Formula & Space group & Case & Method & Remark & Result \\
\hline
MoCl5 adsorbed on Mo(110) precovered with 5.3 H per nm² & - & 1.12 nm² cell & rev-vdW-DF2 & it may split as it lands & net adsorbate charge (Bader partitioning of the electron density) -1.80 e; adsorption-induced work function shift Δφ 0.56 eV; largest harmonic frequency of the adsorbed species 345 cm^-1 \\
diamond cubic Si & Fd-3m & Gd on Si's site, charge +1, Gd relaxed off the site, no free-carrier scattering, 1e20 defects/cm³ & HSE06 (partly with r2SCAN force constants) + T-matrix and Boltzmann transport & the same calculation in r2SCAN missed its lab check on dopants that give free carriers; from a small supercell, whose images affect the defect strongly & average rate of phonon scattering by defects at 1 THz from bond-stiffness changes alone 0.35 ns⁻¹; average rate of phonon scattering by defects at 1.5 THz from bond-stiffness changes alone 1.9 ns⁻¹; average rate of phonon scattering by defects at 2 THz from bond-stiffness changes alone 8.7 ns⁻¹; average rate of phonon scattering by defects at 3 THz from bond-stiffness changes alone 76 ns⁻¹; average rate of phonon scattering by defects at 4 THz from bond-stiffness changes alone 190 ns⁻¹; average rate of phonon scattering by defects at 6 THz from bond-stiffness changes alone 140 ns⁻¹ \\
β-Si$_{3}$N$_{4}$ & P6$_{3}$/m & N$_\text{i}$ center, charge -2, spin 1/2, about C1 symmetry, nucleus: Si with 5 N at 1.75 to 1.89 Å, 1.83 Å from the atom with the most spin & PBEsol on HSE06 geometries & this charge is never the stable one & N↑ − N↓ in the atom's Voronoi cell 0.008 electrons \\
polar orthorhombic (Pca21) ZrO2 with Sr on 3.12% of the cation sites and compensating vacancies on 1.56% of the O sites & - & (001) film at +3% biaxial strain, one quasi-random Zr31SrO63 cell, lowest unconstrained path found for polarization reversal in 32 formula units & r2SCAN+rVV10 & not checked against measurements; the path passes a structure below both polar states; its saddle is one of uniform reversal & ferroelectric switching energy barrier 10.4 meV per formula unit \\
reaction Ta((CH3)3CNH)(NH3)* → Ta((CH3)3CN)(NH3)* + H* on N-terminated ε-TaN(10-11) & - & - & rev-vdW-DF2 & this method missed its lab check; the barrier may be too low, as DFT didn't follow the whole path & energy barrier for the surface reaction from the adsorbed initial state 0.75 eV \\
Cu-for-Ti substitution in amorphous Ti$_{42}$Si$_{8}$N$_{50}$ & - & sample mean, one value per site & DFT (r2SCAN) & not checked against measurements; a learned potential made the glass; other atoms move most in some hops; some hops end in hardly any well; sites were chosen for an easy hop of the host's atom & energy barrier for hopping into an adjacent Ti vacancy 0.43 eV \\
AlN(0001), with NH2 on three in four of the top Al atoms and NH3 on the rest & - & reaction N-H* + Ru(EtCp)2 → N-Ru(EtCp)* + EtCpH (Ru(EtCp)2 = bis(ethylcyclopentadienyl)ruthenium), 1.00 nm² cell & optB88-vdW//r2SCAN+rVV10 & r2SCAN+rVV10 missed its lab check on barriers; a lower path may exist; the polar slab has an unscreened field & transition-state energy referenced to the reactants at infinite separation 2.40 eV \\
diffusion of the Al self-interstitial in bulk CoAl & - & - & RPBE & the same calculation in r2SCAN missed its lab check; the defect's lowest form includes an antisite, and might come apart; a path might leave an antisite behind; not relaxed in its magnetic state & migration activation energy 0.62 eV \\
SiCl4 adsorbed on bare β-Ga2O3(010) & - & coverage 0.73 per nm², intact & r2SCAN+rVV10 & not checked against measurements; the surface is metastable, as it has a lower form; at best metastable, as a reacted form is lower in r2SCAN+rVV10 & adsorption energy E$_{ads}$ (negative = exothermic) -2.14 eV \\
gaseous CH3NCH & - & - & ωB97M-V//ωB97X-D3(BJ) & not checked against measurements & adiabatic ionization potential 6.25 eV \\
hydroxylated (-111) surface of monoclinic ZrO$_{2}$, with 4.5 bridging OH groups per nm² & - & reaction C4H9S* + H* → BuSH at a full inhibitor layer of butanethiol (bound by BuSH + OH* → C4H9S* + H2O; 3.0 per nm²), 1.33 nm² supercell & transition-state theory on HSE06-D3(BJ)//r2SCAN+rVV10 & r2SCAN+rVV10 missed its lab check on layers' densities and losses & activation energy of the forward reaction from the local Arrhenius slope at 250 °C 0.96 eV; log10 of the forward reaction rate constant in s⁻¹, T = 250 °C 3.9; log10(k_−1/s⁻¹) for the reverse step at 250 °C 12.7; Arrhenius activation energy for desorption of the gaseous product at 250 °C 1.09 eV; log10 k$_{des}$ (k$_{des}$ in s⁻¹) for the gaseous product at 250 °C 7.3 \\
t-phase ZrO$_{2}$ (space group P42/nmc) with 6.25 cation% Ge & - & Zr$_{30}$Ge$_{2}$O$_{64}$ SQS supercell, one configuration, matched to the polar phase's (111) plane at +3% biaxial strain, own lowest-energy orientation & DFT (PBEsol) & not checked against measurements; the tetragonal cell is distorted, and is tetragonal only on average & mean optical dielectric constant 5.42 \\
Co6 cluster adsorbed on graphene & - & unreacted adsorbed state & rev-vdW-DF2 & the same calculation in r2SCAN+rVV10 missed its lab check & energy of the heaped or upright form less the flat-lying form -2.43 eV \\
adsorbed Br atom on HfN(100) with mixed Hf–N termination & - & - & RPBE//rev-vdW-DF2 & the same calculation in rev-vdW-DF2 missed its lab check on binding energies; the program warned about an electronic state & adsorption Gibbs free energy ΔG$_{ads}$(T, p) at T = 200 °C and p = 10 Pa, harmonic approximation -2.97 eV; adsorption Gibbs free energy ΔG$_{ads}$(T, p) at T = 300 °C and p = 10 Pa, harmonic approximation -2.77 eV; adsorption Gibbs free energy ΔG$_{ads}$(T, p) at T = 400 °C and p = 10 Pa, harmonic approximation -2.57 eV \\
Al$_{3}$Cu$_{2}$ & P-3m1 & Cu$_\text{i}$ center & r2SCAN + defect scattering theory & not checked against measurements & direction-averaged residual resistivity per atomic percent in the dilute limit 3.81 μΩ cm per at.%; dρ_0,a/dc (c → 0) 3.23 μΩ cm per at.%; c-axis residual resistivity per atomic percent in the dilute limit 4.97 μΩ cm per at.% \\
amorphous HfO$_{2}$ with 6.7×10¹⁴ OH/cm² & - & reaction OH* + EtOH → OEt* + H2O (EtOH = ethanol), A = 1.19 nm², P = 10 Pa & transition-state theory on r2SCAN+rVV10 & this method missed its lab check on sticking probabilities; one patch of a glass that a learned potential made & log10(r$_{net}$ / s⁻¹) per site at 150 °C, competing reactions neglected 4.2; log10(r$_{net}$ / s⁻¹) per site at 250 °C, competing reactions neglected 4.3; log10(r$_{net}$ / s⁻¹) per site at 350 °C, competing reactions neglected 4.1; log10(r$_{net}$ / s⁻¹) per site at 450 °C, competing reactions neglected 3.9 \\